Calculated properties

V_O near the a-ZrO<sub>2</sub>/a-SiO<sub>2</sub> interface, layer: amorphous SiO<sub>2</sub>, distance from interface 2: 2.7 Å, bonded atoms: 2 Si by HSE06 (remark: one site in one model) → net spin moment (charge state +2) 0.00 μB, shortest distance across the vacancy, Si-Si (charge state +2) 5.46 Å
CuAl<sub>2</sub> (I4/mcm), point defect Sb<sub>Al</sub>, rich limits from the elemental reference phases or the onset of spontaneous vacancy formation, neglecting secondary compound phases by RPBE on r2SCAN geometries (remark: not checked against measurements) → solution energy (Cu-rich, Sb from bulk Sb) 0.49 eV, solution energy (Al-rich, Sb from bulk Sb) 0.71 eV
unmodified nickel (111), ordered monolayer of the phosphonic acid C11H26NO3P (R-PO(OH)2 → RPO3H* + ½ H2, R = 11-aminoundecyl), 4.81 molecules per square nanometre, with 1 in the computational cell by r2SCAN+rVV10 on rev-vdW-DF2 geometries (remark: not checked against measurements; uncertain by about 0.2 μB) → change in the ferromagnetic slab's spin moment on coating 0.1 μB per molecule
W(110) with a (2×1) half-layer of O in threefold hollows, band of the rock of CH3 bonded to Si (the highest in wavenumber of 3 such; 3 modes per cell) at the reacting site after the step SiMe3(NMe2) → SiMe3* + NMe2*, cell covering 1.1 square nanometres by r2SCAN+rVV10 (remark: such values missed their lab check in r2SCAN+rVV10; the product may have lower forms) → harmonic wavenumber of the band's lowest mode 843 cm-1, harmonic wavenumber of the band's highest mode 856 cm-1
the aqueous cleavage of the Si-Si bond of SiF3-SiH3 (a cluster model of silicon) by HF with H3O⁺, 3 further explicit waters, etchant at 1 mol/L, its parts already together, associative path by ωB97M-V/SMD//B3LYP-D4 (remark: this method missed its lab check) → electronic energy of the reactant complex relative to the separated reactants -27.5 kJ/mol, electronic energy of the first transition state relative to the separated reactants (Si-F forms and H transfer) -27.1 kJ/mol, electronic energy of the intermediate relative to the separated reactants (adduct) -42.9 kJ/mol, electronic energy of the second transition state relative to the separated reactants (Si-Si breaks and H transfer) 69.2 kJ/mol, electronic energy of the product complex relative to the separated reactants -145.5 kJ/mol
the reaction Co(CH2CHCH2)(CO)2* → Co(CH2CHCH2)(CO)* + CO* on Co/Si-terminated CoSi2(110) by RPBE//rev-vdW-DF2 (remark: this method puts whole depositions too far uphill) → reaction energy (each species adsorbed separately) -0.38 eV
germanium (100)-(2×1) surface passivated with one OH and one H per dimer, OH groups in a line on one side of the dimer row, reaction O-H* + Zr(NMe2)4 → O-Zr(NMe2)3* + HNMe2 (first ligand exchange), cell cross-section 1.28 nm² parallel to the surface by r2SCAN+rVV10 → zero-point correction to the adsorption energy before reaction 0.02 eV, zero-point correction to the reaction energy (from the separated reactants to the separated products) 0.05 eV
monoclinic HfO2 (P21/c), Lu on Hf's site next to interstitial Cu, charge +1, spin 1/2, about C1 symmetry, nucleus: Cu with 4 O at 1.90 to 1.92 Å and 2 Hf at 2.55 Å, part of the defect and with the most spin by r2SCAN on HSE06 geometries (remark: transition-metal guests' couplings missed their lab check; the orbital term is left out, and may be large) → axial ⁶³Cu hyperfine coupling b (A∥ = a + 2b) -224 MHz